compound  case  theory  remark  theoretical band gap [eV]
Ruddlesden-Popper Sr2TiO4  (001) film at -1% biaxial strain, space group I4/mmm  DD-PBE0 on r²SCAN+rVV10 geometries  not checked against measurements  3.9